DFT results

HfNb2C2 in Immm, orthorhombic, dilute P impurity / r2SCAN / E_sol(P_C) -0.48 eV / ΔH_sol(P on C site) at saturation 2.12 eV / volume change per P atom substituting for C 10.4 Å3
Hf4NbC5 in R-3m, rhombohedral, dilute P impurity / r2SCAN / E_sol(P_C) 0.50 eV / ΔH_sol(P on C site) at saturation 1.71 eV / volume change per P atom substituting for C 10.1 Å3
Ti2NbC2 in C2/c, dilute P solute / r2SCAN / E_sol(P_C) -0.86 eV / ΔH_sol(P on C site) at saturation 2.14 eV / volume change per P atom substituting for C 9.8 Å3
Zr2TaC3 in I4/mmm, dilute P solute / r2SCAN / E_sol(P_C) -0.37 eV / ΔH_sol(P on C site) at saturation 1.71 eV / volume change per P atom substituting for C 10.3 Å3
TiNb2C2 in C2/c, monoclinic, dilute P impurity / r2SCAN / E_sol(P_C) -0.04 eV / ΔH_sol(P on C site) at saturation 2.21 eV / volume change per P atom substituting for C 9.2 Å3
Ti3MoC3 in Cmcm, orthorhombic, dilute P impurity / r2SCAN / E_sol(P_C) 0.29 eV / ΔH_sol(P on C site) at saturation 2.24 eV / volume change per P atom substituting for C 11.0 Å3
Hf3ZrC2 in R-3m, rhombohedral, dilute P impurity / r2SCAN / E_sol(P_C) -2.14 eV / ΔH_sol(P on C site) at saturation 1.61 eV / volume change per P atom substituting for C 8.8 Å3